TaNbCr2Mo8 in C2/m was studied in PBEsol, where its speed of sound (longitudinal, polycrystalline) equals 6.243 km/s, its aggregate shear-wave velocity VS equals 3.286 km/s and its θD^el equals 443.3 K. Mg4Pt2GaGe in P-6m2 was studied in PBEsol, where its ΔHf equals -0.6 eV/atom. Cd substituting for Au (5-fold site) in Ba2Au3CuAs4 in C222 (1 in 9) was studied in vdW-DF-cx (remark: doubtful: it includes the strain energy of another functional's geometry), where its substitutional energy equals 0.1 eV. A substitutional vanadium impurity at the Cr site in PdCrO4 in I4_1md (1 in 4) was studied in r2SCAN, where its a equals 6.343 Å, its cell length c equals 6.002 Å, its average of the 6 shortest interatomic distances from the doping site equals 1.889 Å and its volume change per atom equals 0.662 %. Within SevenNet-l3i5+D3(BJ) (machine-learned potential), Ba4SrAu2O8 in I4/mmm is found to have a shear modulus (VRH average) of 31.25 GPa, a Young's modulus E in the Hill approximation of 82.74 GPa, a single-crystal elastic constant C11 of 111.2 GPa, a single-crystal elastic constant C12 of 89.47 GPa, a single-crystal elastic constant C13 of 36.58 GPa and a single-crystal elastic constant C33 of 156.8 GPa. Within r2SCAN, Bi_Te (4-fold site) in SrTe3 in P-42_1m (1 in 24) (remark: doubtful: the cell's symmetry or starting geometry may have kept it from a lower structure) is found to have a theoretical maximum bandgap in the neighbourhood of the Fermi energy of 0.504 eV. Within PBEsol, the (10-10) surface plane of ScPdGa in P-62m (18.9 Å film) is found to have a WF of 3.9 eV. Within LDA, the (0 1 0) surface plane of Ag2CuAl4 in Imm2 (9.6 Å film) is found to have a WF of 4.3 eV.